1. amorphous SiOₓ with x = 1.75 (modelled as Si40O70), reaction Si-O + HCl → Si-Cl + H-O of one molecule with one Si-O bond, at one 1.64 Å bond picked for a low product, with the attacked Si bonded to 3 O and 1 Si, and the leaving O to 2 Si at an angle of 139° to the bond, with the molecule beside it, before it reacts: r2SCAN+rVV10 (remark: the glass is a bond-switching model) interatomic distance from the attacked Si center to the leaving-group O 1.65 Å, distance between the attacked Si and the Cl of the molecule 3.16 Å, distance of the transferred hydrogen atom from the molecule's chlorine atom 1.28 Å, separation between the departing oxygen and the hydrogen being transferred 2.31 Å